First-principles data

- La2Os2Cl [P63/mmc]: r²SCAN+rVV10 imaginary part of the interband dielectric function at 0.5 eV 19, imaginary part of the interband dielectric function at 0.75 eV 26, imaginary part of the interband dielectric function at 1 eV 19, imaginary part of the interband dielectric function at 1.25 eV 14, imaginary part of the interband dielectric function at 1.5 eV 8.9, imaginary part of the interband dielectric function at 2 eV 10
- Sr3Zn8In3 [Immm]: r2SCAN meta-GGA imaginary part of the interband dielectric function at 0.5 eV 89, imaginary part of the interband dielectric function at 0.75 eV 61, imaginary part of the interband dielectric function at 1 eV 49, imaginary part of the interband dielectric function at 1.25 eV 38, imaginary part of the interband dielectric function at 1.5 eV 34, imaginary part of the interband dielectric function at 2 eV 21
- La2Pt4AgZn3 [P-4m2]: r2SCAN meta-GGA imaginary part of the interband dielectric function at 0.5 eV 69, imaginary part of the interband dielectric function at 0.75 eV 48, imaginary part of the interband dielectric function at 1 eV 42, imaginary part of the interband dielectric function at 1.25 eV 29, imaginary part of the interband dielectric function at 1.5 eV 23, imaginary part of the interband dielectric function at 2 eV 15
- Ni2CuZn9 [P-1]: r2SCAN meta-GGA imaginary part of the interband dielectric function at 0.5 eV 122, imaginary part of the interband dielectric function at 0.75 eV 54, imaginary part of the interband dielectric function at 1 eV 27, imaginary part of the interband dielectric function at 1.25 eV 16, imaginary part of the interband dielectric function at 1.5 eV 14, imaginary part of the interband dielectric function at 2 eV 22
- Mg2In6Bi [C2/m]: r2SCAN meta-GGA imaginary part of the interband dielectric function at 0.5 eV 218, imaginary part of the interband dielectric function at 0.75 eV 123, imaginary part of the interband dielectric function at 1 eV 79, imaginary part of the interband dielectric function at 1.25 eV 55, imaginary part of the interband dielectric function at 1.5 eV 44, imaginary part of the interband dielectric function at 2 eV 20
- La2Ni2Sn3 [Cmcm]: r2SCAN meta-GGA imaginary part of the interband dielectric function at 3 eV 14, imaginary part of the interband dielectric function at 5 eV 8.7
- Gd2PdSi3 [P6/mmm]: r2SCAN meta-GGA imaginary part of the interband dielectric function at 0.5 eV 24, imaginary part of the interband dielectric function at 0.75 eV 16, imaginary part of the interband dielectric function at 1 eV 16, imaginary part of the interband dielectric function at 1.25 eV 17, imaginary part of the interband dielectric function at 1.5 eV 18, imaginary part of the interband dielectric function at 2 eV 21
- Ba2Tb2Co4O11 [P2]: r²SCAN+U imaginary part of the interband dielectric function at 3 eV 4.2, imaginary part of the interband dielectric function at 5 eV 1.8
- SrMgZn2In [Imm2]: r2SCAN meta-GGA imaginary part of the interband dielectric function at 0.5 eV 49, imaginary part of the interband dielectric function at 0.75 eV 29, imaginary part of the interband dielectric function at 1 eV 17, imaginary part of the interband dielectric function at 1.25 eV 14, imaginary part of the interband dielectric function at 1.5 eV 15, imaginary part of the interband dielectric function at 2 eV 18
- Pr2Co2Al [Immm]: r2SCAN meta-GGA imaginary part of the interband dielectric function at 0.5 eV 47, imaginary part of the interband dielectric function at 0.75 eV 40, imaginary part of the interband dielectric function at 1 eV 40, imaginary part of the interband dielectric function at 1.25 eV 36, imaginary part of the interband dielectric function at 1.5 eV 29, imaginary part of the interband dielectric function at 2 eV 19
- BaCaMg2Ga2 [P-3m1]: r2SCAN meta-GGA imaginary part of the interband dielectric function at 3 eV 11, imaginary part of the interband dielectric function at 5 eV 4.2
- Ca2Ir2GeSi [P4mm]: r2SCAN meta-GGA imaginary part of the interband dielectric function at 0.5 eV 10, imaginary part of the interband dielectric function at 0.75 eV 3.1, imaginary part of the interband dielectric function at 1 eV 7.1, imaginary part of the interband dielectric function at 1.25 eV 18, imaginary part of the interband dielectric function at 1.5 eV 21, imaginary part of the interband dielectric function at 2 eV 15
- V6RuGa [Pm-3]: r2SCAN meta-GGA imaginary part of the interband dielectric function at 3 eV 21, imaginary part of the interband dielectric function at 5 eV 12
- Mg3RhIn [C2/m]: r2SCAN meta-GGA imaginary part of the interband dielectric function at 3 eV 13, imaginary part of the interband dielectric function at 5 eV 3.9
- LaY4Pd5 [P4/mmm]: r2SCAN meta-GGA imaginary part of the interband dielectric function at 3 eV 6.2, imaginary part of the interband dielectric function at 5 eV 9.5
- W6B4C [Pbam]: r2SCAN meta-GGA imaginary part of the interband dielectric function at 0.5 eV 80, imaginary part of the interband dielectric function at 0.75 eV 54, imaginary part of the interband dielectric function at 1 eV 47, imaginary part of the interband dielectric function at 1.25 eV 43, imaginary part of the interband dielectric function at 1.5 eV 42, imaginary part of the interband dielectric function at 2 eV 35